crystal; space group; functional; remark; energy of mixing from Rb2TeSe2 and Rb2SSe2 in the Cmc21 structure [meV/atom]
Rb4TeSSe4; Cm; MS2; doubtful: it includes the strain energy of another functional's geometry; 2.280